First-principles data

Formula; System; Functional; Remark; net Ru gain per ALD cycle at a substrate temperature of 200 °C [atoms/nm²]; net Ru gain per ALD cycle at a substrate temperature of 300 °C [atoms/nm²]
plasma-free ALD of ruthenium on (0001)-oriented ruthenium (first pulse Ru(C₆H₆)(chd), second pulse HCOOH); doses: 10 Pa for 2 s then 100 Pa for 10 s, with 5 s purges, chd: 1,3-cyclohexadiene; a mean-field microkinetic model on rev-vdW-DF2 (worse than guessing on published processes); "this model missed its lab check; the model has no sink for the precursor's carbon, so any that stays limits growth; no growth of Ru, with solid C favoured; that may be false, as this functional puts deposition too far uphill; a gap in growth may be false, as a full layer can jam in the model"; 0.00; 0.070